{"formula": "homogeneous gas reaction in which Co(CH₂CHCH₂)(CO)₂ oxidatively adds Si₂H₆ to afford Co(CH₂CHCH₂)(SiH₃)₂(CO)₂", "xc": "ωB97M-V//ωB97X-D3(BJ)", "remark": "this method missed its lab check on transition metals' reaction enthalpies; the bond is only partly broken in the product", "ΔH_r(T = 298 K) [kJ/mol]": -67.6, "molar Gibbs energy change on reaction at 100 °C and a pressure of 1 bar [kJ/mol]": 1.5, "molar Gibbs energy change on reaction at 200 °C and a pressure of 1 bar [kJ/mol]": 20.0, "molar Gibbs energy change on reaction at 300 °C and a pressure of 1 bar [kJ/mol]": 38.3, "molar Gibbs energy change on reaction at 400 °C and a pressure of 1 bar [kJ/mol]": 56.5}
{"formula": "gas-phase reaction AlH2(SH) → AlH + H2S", "xc": "ωB97M(2)//PBE0-D3(BJ)", "remark": "not checked against measurements", "298 K reaction enthalpy [kJ/mol]": 225.4}
{"formula": "gas-phase abstraction Rh(cod)Cp + H → Rh(cyclo[CH2CH2CHCHCH2CHCHCH])Cp + H2", "case": "cod: 1,5-cyclooctadiene", "xc": "PW6B95-D3(BJ)//ωB97X-D3(BJ)", "remark": "the same calculation in ωB97M-V missed its lab check on transition metals' reaction enthalpies", "ΔH_r(T = 298 K) [kJ/mol]": -71.1}
{"formula": "gas-phase abstraction MoH2Cp2 + H → MoHCp2 + H2", "xc": "PBE0-D3(BJ)//ωB97X-D3(BJ)", "remark": "the same calculation in ωB97M-V missed its lab check on transition metals' reaction enthalpies", "ΔH_r(T = 298 K) [kJ/mol]": -143.9}